Simulation summary

Hg$_{2}$CdZnS$_{4}$ [I$\bar{4}$2m], vacancy on the S sublattice by r2SCAN with HSE06 band edges (remark: further charges may be stable) -> (+2/0) CTL above the VBM 0.84 eV, (+2/0) CTL below the CBM 0.53 eV